| Compound | System | Functional | Shortest adsorbate–surface H–W distance (H of the adsorbate, W of the surface) [Å] | z(Hf, precursor) − z(top heavy atom, undisturbed layer) [Å] | net molecular charge in the adsorbed state (Bader partitioning) [e] |
|---|---|---|---|---|---|
| bare W(110) | tetrakis(ethylmethylamido)hafnium adsorbed on a full inhibitor layer of 3-hexyne (bound by hexyne → C6H9* + ½ H2; 3.4 per nm²), less one molecule per cell,, 1.48 nm² cell | r2SCAN+rVV10 | 2.97 | 3.0 | -0.02 |